{"compound": "bare Ru(0001) slab", "system": "reaction RuO4 → RuO3* + O* at a full inhibitor layer of trimethoxy(propyl)silane (bound by Si(nPr)(OMe)3 → SiC6H15O3* + ½ H2; 1.9 per nm²), less one molecule per cell,, 1.57 nm² supercell", "method": "r2SCAN+rVV10", "remark": "an unconfirmed saddle", "shorter reacting Ru–O bond distance at the saddle point [Å]": 2.05, "longer active Ru-O distance in the transition state [Å]": 2.30}
{"compound": "alpha-quartz silicon(IV) oxide", "system": "Na_i defect, charge 0, spin 1/2, about C1 symmetry, nucleus: O with 2 Si at 1.60 to 1.71 Å and 1 Na at 2.34 Å, 1.71 Å from the atom with the most spin", "method": "PBEsol on HSE06 geometries", "remark": "this charge is never the stable one", "Fermi contact hyperfine coupling a_iso of ¹⁷O [MHz]": -28.8, "anisotropic part b of the ¹⁷O hyperfine interaction (A∥ = a_iso + 2b) [MHz]": -2.51, "C_Q(¹⁷O) [MHz]": -5.10, "spin density integrated over the atom's Voronoi cell [electrons]": 0.022}
{"compound": "clean GaP(001)-2×4 with mixed dimers", "system": "reaction P2(g) → P2* (adsorption of a growth species), 2.36 nm² cell", "method": "HSE06-D3(BJ)//r2SCAN+rVV10", "remark": "not checked against measurements; a bond of the slab itself opens", "adsorption energy (negative if bound) [eV]": -3.82}
{"compound": "Ti(0001)-supported Ni5 cluster", "system": "unreacted with the surface", "method": "DFT-PBEsol", "remark": "the same calculation in r2SCAN+rVV10 missed its lab check; the program warned about an electronic state; the slab's magnetism may be an artefact", "energy of the heaped or upright form less the flat-lying form [eV]": 2.41}
{"compound": "isolated neutral Zr–Pd atom pair", "system": "lowest state found, impact parameter b = 0, vs. E_cm", "method": "scalar-relativistic ωB97M-V", "remark": "not checked against measurements", "r_min(E = 1000 eV) [Å]": 0.680, "r_min(E = 3000 eV) [Å]": 0.4811}
{"compound": "Ir(111), with a quarter layer of O in fcc hollows (2×2)", "system": "C atom (in CO; bonded to O, and to Ir of the surface) of reacted COS (split into CO (on Ir) and S (on Ir)), coverage 0.98 per nm²", "method": "r2SCAN on r2SCAN+rVV10 geometries", "remark": "other products may be lower", "net Bader charge of the carbon atom in the ground state [e]": 1.03, "q_Bader(C) with the core hole (hole charge included) [e]": 0.32, "adsorbate Bader electron gain in the core-hole state (overstates charge transfer)": 1.10}
{"compound": "cobalt monosilicide", "space_group": "P213", "system": "Mg_Si defect", "method": "DFT-r2SCAN", "defect relaxation volume (216-site supercell) [Å3]": 5.2, "minimum interatomic distance between the defect atom and Co [Å]": 2.40, "QTAIM charge of the Mg defect atom [e]": 1.60}
{"compound": "the reactant complex of the gas-phase insertion SiBr4 + SiH2 → SiH2BrSiBr3", "system": "singlet", "method": "r2SCAN-D4//ωB97X-D3(BJ)", "remark": "not checked against measurements", "ΔH(298 K) relative to separated reactants [kJ/mol]": -39.5}
{"compound": "clean α-Al2O3(0001) surface", "system": "ordered monolayer of the phosphonic acid C8H19O3P (R-PO(OH)2 → RPO3H* + H*, R = octyl, H* on a surface anion)", "method": "r2SCAN+rVV10 on rev-vdW-DF2 geometries", "remark": "this kind of calculation missed its lab check; at one density or more, protons moved, so the layer isn't quite the equation's product; at one density or more, includes a rearrangement of the surface", "most stable coverage by energy per molecule (among 2.56, 3.41 and 5.11) [molecules/nm²]": 2.56}
{"compound": "Si segregant at the Ta-terminated Cu(111)/WC-type TaN(0001) coincidence interface", "system": "0.66 nm² of interface per solute atom, surface cell ratio 4:3, relative rotation 30°, residual TaN strain -0.6% / -0.6%", "method": "DFT-r2SCAN", "remark": "not checked against measurements; an idealized interface, with no sites tried inside the TaN", "minimum segregation energy over all sites, relative to a substitutional site in bulk Cu (negative if bound) [eV]": -0.58}
{"compound": "the reaction MoO(OH)Cl2* → MoO2Cl2* + H* on Mo/N-terminated β-Mo2N(001)", "method": "harmonic transition-state theory on rev-vdW-DF2", "remark": "this method missed its lab check on barriers", "log10 of the forward rate constant in s⁻¹ at 200 °C": 3.1, "log10 of the forward rate constant in s⁻¹ at 300 °C": 4.7, "log10 of the forward rate constant in s⁻¹ at 400 °C": 5.9, "lg(k_rev/s⁻¹) at 300 °C, site-normalised, unit coverages": -1.9}
{"compound": "gallium mononitride", "system": "As_N defect, charge state +1, 1 unpaired electron", "method": "DFT-PBEsol", "remark": "rough, as its electronic state depends on the k-points; sensitive to a small gap between the defect's levels", "k_stretch(As–Ga) for the nearest Ga [eV/Å²]": 11.7, "radial force constant k_r between As and each of the 2nd to 4th closest neighbouring Ga atoms [eV/Å²]": 10.2}
{"compound": "dissociative electron ionisation of an isolated Zr(O)H2 molecule into ZrH2⁺, atomic oxygen and 2 outgoing electrons", "method": "r2SCAN-D4//ωB97X-D3(BJ)", "remark": "not checked against measurements", "0 K thermochemical limit for the reaction [eV]": 15.01}
{"compound": "non-crystalline HfO2 carrying 6.7 fluorine atoms per nm² of surface", "system": "surface Hf atom (bonded to 5 O and F, and to N of the adsorbate; 3.3 Å below the adsorbate-free surface's top heavy atom) beside intact adsorbed SiMe3(NMe2), adsorbate coverage of 0.84 per nm²", "method": "HSE06 ΔSCF on r2SCAN+rVV10 geometries", "remark": "its lab check passed, but had no case like this; one small patch, and a learned potential made the glass; the surface is metastable, as it has a lower form; its calibration, in a metal, may not carry over; less sure for a transition metal in a compound", "binding energy E_b of the hafnium 4f7/2 level with respect to the vacuum level of the surface without adsorbates (calibrated to one measured line) [eV]": 22.56}
{"compound": "reaction Al(N(CH3)2)(Cp)* → Al(Cp)* + N(CH3)2* on Al-terminated Al3Ti(110)", "method": "harmonic transition-state theory on optB88-vdW//rev-vdW-DF2", "remark": "the same calculation in rev-vdW-DF2 missed its lab check on barriers", "log10 of the forward rate constant in s⁻¹ at 200 °C": 3.4, "log10 of the forward rate constant in s⁻¹ at 300 °C": 5.2, "log10 of the forward rate constant in s⁻¹ at 400 °C": 6.4, "lg(k_rev/s⁻¹) at 300 °C, site-normalised, unit coverages": 6.9}
{"compound": "H2PO4⁻-assisted hydrolysis of the Si–O bond in SiF3-OSi(OH)3 (SiO2 cluster model) in aqueous solution", "system": "associative attack at 1 molar etchant, with 3 more water molecules included explicitly", "method": "ωB97M-V/SMD//B3LYP-D4", "remark": "this method missed its lab check", "free energy of the pre-reaction complex with respect to the isolated reactants at 25 °C [kJ/mol]": -0.1, "ΔG for forming the first intermediate, an adduct, from the separate reactants at 25 °C [kJ/mol]": -8.4, "G_rel of intermediate 2 (adduct, 25 °C, reference: reactants at infinite separation) [kJ/mol]": -25.6, "Gibbs energy ΔG at 25 °C of the third intermediate (an adduct) referenced to infinitely separated reactants [kJ/mol]": 17.5, "Gibbs free energy of the fourth transition state (Si-O bond cleavage) relative to the separated reactants at 25 °C [kJ/mol]": 20.0, "product-complex free energy at 25 °C, referenced to the free reactants [kJ/mol]": 3.3}
{"compound": "gaseous AlH3(AsH3)", "method": "PBE0-D3(BJ)", "permanent dipole moment [D]": 3.65, "orbital energy of the HOMO [eV]": -7.91, "computed E_gap (HOMO-LUMO) [eV]": 7.02, "vibrational zero-point energy [kJ/mol]": 115.0, "molar entropy under standard conditions of pressure, 298 K [J/(mol K)]": 310, "harmonic IR peak position of the most intense band [cm-1]": 687}
{"compound": "electron-attachment-induced cleavage of vapor-phase TaH5 into neutral TaH4 and the atomic hydrogen anion", "method": "ωB97M-V//ωB97X-D3(BJ)", "remark": "not checked against measurements", "0 K thermochemical limit for the reaction [eV]": 1.86}
{"compound": "β-Si3N4(0001) with surface group densities of 6.0 nm⁻² for OH and 6.0 nm⁻² for NH", "system": "etch step (*N)2(*NH)Si(OH) + HF(g) + NH3(g) → (*N)(*NH)SiF(OH) + *NH + NH3(g) (HF breaking the Si-N back bond (to *N), with NH3 as the proton's relay), 1.50 nm² surface cell", "method": "r2SCAN+rVV10", "remark": "the surface is metastable, as it has a lower form", "Δμ_⊥ per cell (outward positive, post-step minus pre-step surface, any gas product gone) [e Å]": 0.18}
{"compound": "Ru at the Cu Σ11 (113) symmetric tilt GB with [1-10] tilt axis (fcc)", "system": "one solute per 0.85 nm² of boundary area", "method": "DFT-r2SCAN", "remark": "not checked against measurements", "surface binding energy of the solute relative to a substitutional site in bulk Cu, negative for binding, for the site inherited from the cleaved boundary [eV]": 0.70}
{"compound": "ZnInGaO4", "space_group": "R3m", "system": "Sc on Zn's site, ordered model, charge +1, no free-carrier scattering, 1e20 defects/cm³, 300 K, relaxation-time approximation", "method": "r2SCAN + T-matrix and Boltzmann transport", "remark": "this method missed its lab check on dopants that give free carriers; the defect's scattering is probably a little low; the real, disordered material conducts heat much less well", "frequency at which the cumulative κ_L reaches 50% of its total [THz]": 1.7, "cutoff phonon mean free path for 50% accumulation of κ_lat [nm]": 190}
{"compound": "second intermediate in the aqueous cleavage of the Ge-O bond of Ge(OH)3-OGe(OH)3 (a cluster model of GeO2) by two HF", "system": "3 further explicit waters, etchant at 1 mol/L, its parts already together, associative path; at this point: adduct", "method": "ωB97M-V/SMD//B3LYP-D4", "WBI of the Ge–O bond to the leaving group": 0.43, "IAO partial charge of the central Ge [e]": 1.79, "IAO atomic charge on the departing O atom [e]": -0.82, "Ge-F WBO (newly formed bond)": 0.51}
{"compound": "electron-attachment-induced cleavage of vapor-phase HNO into neutral NH and the atomic oxygen anion", "method": "ωB97M-V//ωB97X-D3(BJ)", "remark": "not checked against measurements", "0 K thermochemical limit for the reaction [eV]": 3.62}
{"compound": "Co(iPr-amd) adsorbed on Co/Si-terminated CoSi2(110)", "system": "iPr-amd: N,N'-diisopropylacetamidinate", "method": "rev-vdW-DF2", "shortest Co-Si distance (adsorbate Co, surface Si) [Å]": 2.38, "nearest-neighbour distance from adsorbate Co to surface Co [Å]": 2.67, "shortest N-Si distance (adsorbate N, surface Si) [Å]": 1.84, "length of the longest C-C bond within the adsorbed species [Å]": 1.53, "cobalt–nitrogen bond length in the adsorbate [Å]": 1.99, "maximum C–N bond distance in the adsorbate [Å]": 1.49}